Task: estimate the revPBE+D3(BJ) result for GaAl2 (C2/m, #12) (remark: doubtful: it includes the strain energy of another functional's geometry).
Answer: formation energy from the elements 0.05 eV per atom

Task: estimate the PET-OMAD-S (machine-learned potential) result for CsRbCu2Hf2N4 (I-42m, #121).
Answer: formation energy from the elements -0.68 eV per atom

Task: estimate the PET-OMat-S (machine-learned potential) result for WMoTe4 (Pmn2_1, #31) (remark: doubtful: it includes the strain energy of another functional's geometry).
Answer: formation energy from the elements -0.15 eV per atom

Q: What does GGA-PBEsol give for ScInAl2O6 (R3, #146)?
A: The formation energy from the elements is -2.85 eV per atom.

Q: What does PBE+D3(BJ) give for Mg2PbO4 (Fd-3m) (remark: doubtful: it includes the strain energy of another functional's geometry)?
A: The formation energy from the elements is -1.92 eV per atom.

Task: estimate the GGA-PBEsol result for gaspéite (NiCO3) (remark: not the ground state).
Answer: formation energy from the elements -1.17 eV per atom
Experiment gives it a formation enthalpy of -664 kJ/mol (298 K).

Task: estimate the GGA-PBE result for Si6GeC5 (Cm, #8) (remark: doubtful: it includes the strain energy of another functional's geometry).
Answer: formation energy from the elements 0.28 eV per atom

Q: What does MS2 give for chalcopyrite CdGeAs2 (remark: doubtful: it includes the strain energy of another functional's geometry)?
A: The formation energy from the elements is -0.06 eV per atom.
Experimentally, CdGeAs2 (I-42d) has a formation enthalpy of -64.8 kJ/mol.

Q: What does DFT-LDA give for ScAlO3 (R3c)?
A: The formation energy from the elements is -3.65 eV per atom.

Task: estimate the DFT-LDA result for CdSiSeTe2 (R3m).
Answer: formation energy from the elements -0.10 eV per atom

Q: What does GGA-PBEsol give for Si3GeO8 (P2, #3)?
A: The formation energy from the elements is -2.50 eV per atom.

Task: estimate the GGA-PBEsol result for Cs2AgTaS4 (Fddd, #70).
Answer: formation energy from the elements -1.10 eV per atom

Q: What does PET-MAD-S 1.6+D3(BJ) (machine-learned potential) give for a 2D sheet of In2TeSe (Cm, #8) (number of layers: 1)?
A: The formation energy from the elements is -0.49 eV per atom.

Task: estimate the rev-vdW-DF2 result for a 2D sheet of Sn2Ge2SSe3 (Pm, #6) (number of layers: 1).
Answer: formation energy from the elements -0.32 eV per atom

Q: What does r²SCAN give for In2NAs (R3m, #160) (remark: doubtful: it includes the strain energy of another functional's geometry)?
A: The formation energy from the elements is 0.02 eV per atom.

Q: What does GGA-PBEsol give for W3Mo2Si10 (C2/m, #12)?
A: The formation energy from the elements is -0.50 eV per atom.

Task: estimate the SevenNet-l3i5 (machine-learned potential) result for MoP2 (Cmc21).
Answer: formation energy from the elements -0.57 eV per atom

Task: estimate the GGA-PBE result for Pt3Au (C2/c, #15) (remark: doubtful: it includes the strain energy of another functional's geometry).
Answer: formation energy from the elements 0.08 eV per atom

Task: estimate the vdW-DF-C09 result for cuprite-type Ag2O (Pn-3m) (remark: doubtful: it includes the strain energy of another functional's geometry).
Answer: formation energy from the elements -0.06 eV per atom
When Ag2O (Pn-3m) is measured, the formation enthalpy is -31 kJ/mol (cubic, 298 K).

Task: estimate the PW91 result for Li18Si7Ge (P3m1, #156).
Answer: formation energy from the elements -0.28 eV per atom

Q: What does r²SCAN give for In3Sn (Cmmm, #65)?
A: The formation energy from the elements is 0.05 eV per atom.

Task: estimate the SCAN result for HfSn3O8 (C2/m, #12) (remark: doubtful: it includes the strain energy of another functional's geometry).
Answer: formation energy from the elements -2.41 eV per atom

Q: What does GGA-PBE give for Sn2CGe (R3m, #160)?
A: The formation energy from the elements is 0.65 eV per atom.

Task: estimate the SevenNet-0 (machine-learned potential) result for Rb3NaLi4O4 (Pm, #6).
Answer: formation energy from the elements -1.38 eV per atom